Simulation summary

Within MS-PBEl, the Ti3Sb(101) surface (I4/mcm) (4.6 Å slab) is found to have a work function of 3.6 eV.

Al5W (P6_322) was studied in SCAN+rVV10, where its density of states within about 0.4 eV of the Fermi level equals 0.185 states/eV per atom.

Within HSE06+D3, an atomically thin sheet of Tl2O2ClBr (Pmm2) (layer count 3) is found to have a computed band gap of 1.4 eV.

Within DFT (r2SCAN), Ga2CaSiN4 (I-42m) is found to have a formation energy of -0.9 eV per atom.

Within DFT (LDA), Bi at the Sn position (site 1 of 2) in Si3Ge2Sn (Pmm2) (1/4 substitution) is found to have a computed gap between filled and empty levels of 0.000 eV.

Al at the Ga position in Ga3In2NiY3 (P31m) (1/9 substitution) was studied in DFT (r2SCAN), where its lattice constant a equals 7.131 Å, its lattice constant c equals 4.320 Å, its mean distance from the doped site to its 6 nearest neighbours equals 2.737 Å and its change in volume per atom equals 0.034 %.

Within DFT (r2SCAN), O at the N position (site 2 of 8) in In4Sc3YN8 (R3m) (dopant: O, 4.17%) is found to have a lattice constant a of 3.278 Å, a lattice constant c of 63.98 Å, a mean distance from the doped site to its 6 nearest neighbours of 2.381 Å and a change in volume per atom of 0.081 %.

the SnPb4Se4Te(010) surface (Cm) (4.3 Å slab) was studied in MACE-MPA-0 (machine-learned potential), where its surface energy equals 0.2 J/m².

the GaMnTiC(10-10) surface (P6_3mc) (10.2 Å slab) was studied in DFT-PBEsol, where its work function equals 4.1 eV.

The neutral Sc vacancy (next to 1 S and 5 Se) in Sc4SSe5 (C2/m) (relative to the pure elements, supercell of 30 atoms) was studied in PET-OMAD-S (machine-learned potential), where its formation energy equals 5.7 eV.

Within DFT (r2SCAN), Ge3C (Imm2) is found to have a computed band gap of 0.0 eV.

Within SOGGA, the Cu3ScY2(101) surface (P4/mmm) (15.9 Å slab) (remark: doubtful: it includes the strain energy of another functional's geometry) is found to have a surface energy of 1.7 J/m².

Within N12, Mn substituting for V (site 3 of 3) in Ti4V3C3N4 (R3m) (16.7% Mn) (remark: doubtful: the result may owe much to the strain of another method's geometry) is found to have a density of states within about 0.4 eV of the Fermi level of 0.562 states/eV per atom.

VTiO4 (Pmc2_1) was studied in hybrid DFT (HSE06), where its computed gap between filled and empty levels equals 2.195 eV and its largest spin moment on one atom equals 0.806 μB.

VMoPd (P4/nmm) was studied in DFT-PBEsol, where its volume equals 14 Å³ per atom.

the Bi2SrBaLi2(11-20) surface (P-3m1) (9.9 Å slab) was studied in DFT (r2SCAN), where its computed band gap equals 1.0 eV.